Calculated properties

| Crystal | Space group | System | Method | Remark | Result | measured |
|---|---|---|---|---|---|---|
| trigonal MnS$_{14}$Sn$_2$Y$_6$ | P3, #143 | at 600 K | r2SCAN | - | frequency below which heat is carried (50%) 38 cm-1; frequency below which heat is carried (90%) 110 cm-1 | - |
| monoclinic Se$_6$TeTi$_2$ | C2/m, #12 | n-type carriers | r2SCAN + spin-orbit coupling | The undoped crystal's own electrons and holes change the coefficient by 10 μV/K or more up to 10¹⁹ per cm³ at 300 K, up to 10²⁰ at 600 K and up to 10²¹ at 900 K, and the second set's often at heavier doping and lower temperature too. Those values, of which some even have their sign reversed, hang on the gap, and on giving electrons and holes the same relaxation time. r2SCAN usually makes a gap too narrow. HSE06 gives these bands a gap of 0.38 eV | highest power factor over relaxation time (300 K) 19 ×10¹⁰ W/(m K² s); highest power factor over relaxation time (600 K) 37 ×10¹⁰ W/(m K² s); highest power factor over relaxation time (900 K) 42 ×10¹⁰ W/(m K² s) | - |
| triclinic Bi$_4$O$_{11}$Ta$_2$ | P$\bar{1}$, #2 | at 300 K | r2SCAN | - | frequency below which heat is carried (50%) 39 cm-1; frequency below which heat is carried (90%) 294 cm-1 | - |
| trigonal SZn | P3m1, #156 | - | r2SCAN | - | mean linear thermal expansion (200 K) 5.0 ppm/K; mean linear thermal expansion (300 K) 6.3 ppm/K; mean linear thermal expansion (400 K) 6.8 ppm/K; mean linear thermal expansion (500 K) 7.1 ppm/K; mean linear thermal expansion (700 K) 7.3 ppm/K; mean linear thermal expansion (1000 K) 7.4 ppm/K | SZn (phase not stated): linear thermal expansion coefficient = 6.7 10⁻⁶/K |
| half-Heusler CoNbSn | - | p-type transport | r2SCAN + spin-orbit coupling | The undoped crystal's own electrons and holes change the coefficient by 10 μV/K or more up to 10¹⁹ per cm³ at 900 K, and the second set's often at heavier doping and lower temperature too. Those values hang on the gap, and on giving electrons and holes the same relaxation time. HSE06 gives these bands a gap of 1.41 eV | Seebeck coefficient at 300 K (doping 1e+18 per cm³) 726 μV/K; Seebeck coefficient at 300 K (doping 1e+19 per cm³) 528 μV/K; Seebeck coefficient at 300 K (doping 1e+20 per cm³) 333 μV/K; Seebeck coefficient at 300 K (doping 1e+21 per cm³) 157 μV/K | - |
| orthorhombic N$_3$ScTi$_2$ | Immm, #71 | - | r2SCAN | - | vibrational free energy (50 K) 73 meV/atom; vibrational free energy (100 K) 73 meV/atom; vibrational free energy (200 K) 68 meV/atom; vibrational free energy (298 K) 56 meV/atom; vibrational free energy (600 K) -15 meV/atom; vibrational free energy (1000 K) -164 meV/atom | - |
| hexagonal F$_2$Gd$_2$OSe | P6$_3$/m, #176 | at 300 K | r2SCAN | - | median speed (heat carriers along the worst direction) 1.7 km/s; median lifetime (heat carriers along the worst direction) 26 ps | - |
| CsTmSiS₄ | P2₁2₁2₁ | 300 K | r2SCAN+rVV10 | - | lattice thermal conductivity within one 100 nm grain (a) 0.85 W/(m K); lattice thermal conductivity within one 100 nm grain (b) 1.3 W/(m K); lattice thermal conductivity within one 100 nm grain (c) 0.39 W/(m K) | - |